At the PBEsol level, the (010) surface plane of Ta2HfC2 (#71) shows a specific surface energy of 2.5 J/m^2.

According to r2SCAN, Ni2MgF6 (#136) has a formation energy from the elements of -2.8 eV atom⁻¹.

At the r2SCAN+rVV10 level, the (102) surface of Hg2CdZnS4 (I-42m) shows a specific surface energy of 0.5 J/m^2.

According to r2SCAN, the (131) surface of YNi4Pt (Cmmm) has a work function Φ of 4.3 eV.

At the r2SCAN level, Cd3Co2Tm4 (#10) (remark: 4f moments left out; the magnetic order is undecided) shows a net spin moment of 0.2 μB/atom.

According to r2SCAN, Ti2IrB2 (Pnnm) has a density ρ of 9.24 g cm⁻³, an energy relative to competing phases of 76 meV/atom, an E_coh of 6.73 eV atom⁻¹ and a DOS at the Fermi level of 0.42 per eV per atom.

At the r2SCAN level, Al2YSi2 (#164) shows a density ρ of 3.31 g cm⁻³, an energy relative to competing phases of -13 meV/atom, an E_coh of 4.55 eV atom⁻¹ and a DOS at the Fermi level of 0.31 per eV per atom.

According to r2SCAN, spinel CdIn2O4 (Fd-3m) has a density ρ of 6.93 g cm⁻³, an energy relative to competing phases of -17 meV/atom and an E_coh of 4.16 eV atom⁻¹. As measured, it has a density of 6.92 g/cm³ (spinel, powder).

According to r2SCAN+U, Mo3Li4O8 (#5) has a surface V_O formation energy of 4.28 eV.

At the HSE06 level, GaAlN2 (Pmc21) shows a computed energy gap of 4.4 eV.

According to r2SCAN, AlMg4Sc3 (#71) has a density ρ of 2.45 g cm⁻³, an energy relative to competing phases of 29 meV/atom, an E_coh of 2.95 eV atom⁻¹ and a DOS at the Fermi level of 0.68 per eV per atom.

According to r2SCAN, Mg3V2O8 (magnesium orthovanadate) (#12) has an atomic volume of 12 A^3/atom.